1. antimony sulfide in I-43d, cubic: r²SCAN calculated VBM–CBM gap 2.14 eV [expt.: Sb2S3 (Pnma): band gap = 1.7 eV (0 K)]
2. Zr2Cr3Si3H in P4/nmm: r²SCAN calculated VBM–CBM gap 0.00 eV
3. MgZr2I6 in P-3m1, trigonal: HSE06 calculated VBM–CBM gap 1.10 eV
4. K3CaMgSbO6 in C2: HSE06 calculated VBM–CBM gap 4.73 eV